Calculated properties

V6GaSi (Pm-3) was studied in r2SCAN, where its site moments (V) equals 0.27 μB.
Within r²SCAN+rVV10, C₆H₄Cl₂N₂NiS (Pmma, no. 51) is found to have a formation energy of -0.17 eV per atom.
AsC₂SnTa₄ (P6̄m2, no. 187) was studied in r2SCAN, where its mean Bader basin volume (Ta) equals 13.2 Å³, its mean Bader basin volume (Sn) equals 24.0 Å³, its mean Bader basin volume (C) equals 11.7 Å³ and its mean Bader basin volume (As) equals 19.7 Å³.
Within r2SCAN, Co₂TaY (P4/mmm, no. 123) is found to have a field gradient Vzz (Co) of -1.31 ×10²¹ V/m², a field gradient's asymmetry (Co) of 0.00, a quadrupole coupling size (Co) of 13.3 MHz and a highest NQR line (Co) of 2.86 MHz.
Within r²SCAN+U, IrLi₂MnO₆ (C2, no. 5) is found to have an electron mass (along a) of 6.7 m_e and an electron mass (along b) of 13 m_e.
AgBr₆TeTl (P312, no. 149) was studied in r²SCAN shifted to the HSE06 gap + SOC, where its refractive index at long wavelengths equals 2.35, its electronic permittivity equals 5.51, its refractive index at 589 nm equals 2.68, its birefringence at long wavelengths equals 0.020, its birefringence at 589 nm equals 0.066 and its onset of direct absorption at 1 per μm equals 2.29 eV.
Within r²SCAN+rVV10, Sr2MnInSe5 (Cmc21) is found to have an electrons per atom (filled shells, Mn 3d) of 5.3, a band centre from the Fermi level (filled shells, Mn 3d) of -3.20 eV, an electrons per atom (filled shells, In 5s) of 1.0, a band centre from the Fermi level (filled shells, In 5s) of -6.58 eV, an electrons per atom (filled shells, In 5p) of 1.6 and an electrons per atom (filled shells, Se 4p) of 4.9.
Within r²SCAN+rVV10, Tl3Sr2PaS6 (C2/m) is found to have an energy above hull of 0.0 meV/atom, a cohesive energy of 4.59 eV/atom, a density of 5.98 g/cm³ and a formation energy with spin-orbit coupling of -1.539 eV/atom.
Ag₁₄InZn (Amm2, no. 38) was studied in r2SCAN, where its states at the Fermi level equals 0.31 per eV per atom.
La2RhGe2 (C2/m) was studied in r2SCAN, where its interband ε2 (0.5 eV) equals 42, its interband ε2 (0.75 eV) equals 35, its interband ε2 (1 eV) equals 25, its interband ε2 (1.25 eV) equals 18, its interband ε2 (1.5 eV) equals 19 and its interband ε2 (2 eV) equals 16.
Within r²SCAN+rVV10, C₁₄H₁₆N₈O₄Pt (P1̄, no. 2) is found to have a shear modulus of 5.3 GPa, a Young's modulus of 14.1 GPa, a Poisson ratio of 0.32, a density of 2.16 g/cm³, a hydrostatic bulk modulus of 12.8 GPa and a universal anisotropy index of 1.4.
Within r2SCAN, AuIn₃Rh₄ (P4/mmm, no. 123) is found to have a formation energy of -0.38 eV per atom.
Within r²SCAN+rVV10 shifted to the HSE06 gap, Bi₂GePo₄ (R3̄m, no. 166) is found to have a theoretical onset above band gap of 0.30 eV, an onset of direct absorption at 10 per μm of 0.88 eV, a direct absorption at 589 nm of 150 per μm and an efficiency of an ideal solar cell 0.5 μm thick by direct absorption of 3.8 %.
SiTa₂ (Pnma, no. 62) was studied in r2SCAN, where its interband ε2 (3 eV) equals 17 and its interband ε2 (5 eV) equals 13.
C₁₀H₁₄B₂Cl₄N₂O₄Pt (P1̄, no. 2) was studied in r²SCAN+rVV10, where its shear modulus equals 6.1 GPa, its Young's modulus equals 16.2 GPa, its Poisson ratio equals 0.34, its density equals 2.36 g/cm³, its hydrostatic bulk modulus equals 14.3 GPa and its universal anisotropy index equals 9.5.
Within r²SCAN shifted to the HSE06 gap, CaCuF₆Sr (P3̄1c, no. 163) is found to have a refractive index at 589 nm (across c) of 1.42 and a refractive index at 589 nm (along c) of 1.41.
Ga₂Ir₇Y₃ (R3̄m, no. 166) was studied in r2SCAN, where its bulk modulus equals 207 GPa.
Within r2SCAN, HfV₂ (P6₃/mmc, no. 194) is found to have a states at the Fermi level per eV per atom of its element (Hf 5d) of 1.29 and a states at the Fermi level per eV per atom of its element (V 3d) of 1.21.
Within r2SCAN, Ba₂In₆Mg (P3̄m1, no. 164) is found to have an elastic constant (C11) of 60.2 GPa, an elastic constant (C12) of 25.1 GPa, an elastic constant (C13) of 25.1 GPa, an elastic constant (C33) of 71.6 GPa, an elastic constant (C44) of 23.3 GPa and an elastic constant (C14) of 3.3 GPa.
Tl2PbBe2F8 (R-3m) was studied in r²SCAN+rVV10 shifted to the HSE06 gap, where its refractive index at long wavelengths equals 1.76, its electronic permittivity equals 3.09, its refractive index at 589 nm equals 1.79, its birefringence at long wavelengths equals 0.019, its birefringence at 589 nm equals 0.025 and its Abbe number equals 35.
Ge₇Ni₄Ti₄ (I4/mmm, no. 139) was studied in r2SCAN, where its resistivity times mean free path along worst axis equals 31.7 ×10⁻¹⁶ Ω m².
AlLa₂Pd (R3m, no. 160) was studied in r2SCAN, where its states at the Fermi level equals 0.93 per eV per atom.
Within r2SCAN, CaMg₅Rh₂ (Immm, no. 71) is found to have a shear modulus of 22.9 GPa, a Young's modulus of 59.6 GPa, a Poisson ratio of 0.30, a density of 3.60 g/cm³, a hydrostatic bulk modulus of 49.4 GPa and a universal anisotropy index of 1.5.
Within r2SCAN, AuGaLa₄N (Cmcm, no. 63) is found to have a plasma frequency of 1.92 eV, a rms Fermi velocity of 2.04 ×10⁵ m/s, a resistivity times mean free path of 30.0 ×10⁻¹⁶ Ω m², a lowest plasma frequency of 0.95 eV, a highest plasma frequency of 2.28 eV and a resistivity times mean free path along best axis of 21.4 ×10⁻¹⁶ Ω m².
Within r²SCAN+rVV10, La8NTe3S3 (R-3m) is found to have an electrons per atom (filled shells, La 5d) of 2.0, a band centre from the Fermi level (filled shells, La 5d) of -2.54 eV, an electrons per atom (filled shells, La 4f) of 0.2, a band centre from the Fermi level (filled shells, La 4f) of -2.38 eV, an electrons per atom (filled shells, N 2p) of 3.9 and a band centre from the Fermi level (filled shells, N 2p) of -3.28 eV.
CoO₆U₂ (P321, no. 150) was studied in r²SCAN+U, where its mean electron effective mass equals 22.00 electron masses.
Within r2SCAN, TiNbMoAl (F-43m) is found to have a theoretical band gap of 0.00 eV.
Within r2SCAN, Ag₂MgSb (I4/mmm, no. 139) is found to have a states at the Fermi level of 0.26 per eV per atom.
FeMnRh₆ (P4/mmm, no. 123) was studied in r2SCAN, where its interband ε2 (0.5 eV) equals 181, its interband ε2 (0.75 eV) equals 95, its interband ε2 (1 eV) equals 76, its interband ε2 (1.25 eV) equals 63, its interband ε2 (1.5 eV) equals 53 and its interband ε2 (2 eV) equals 33.
Within r²SCAN+rVV10, Bi2AuF12 (P-1) is found to have a net magnetic moment of 0.00 μB per atom.
Within r2SCAN, La₂Sn₃Zn₂ (Cmcm, no. 63) is found to have a formation energy of -0.60 eV per atom.
Within r²SCAN shifted to the HSE06 gap, La₂N₄SrTi (Cmcm, no. 63) is found to have a theoretical onset above band gap of 0.28 eV, an onset of direct absorption at 10 per μm of 3.07 eV, a direct absorption at 589 nm of 0.00 per μm and an efficiency of an ideal solar cell 0.5 μm thick by direct absorption of 14.6 %.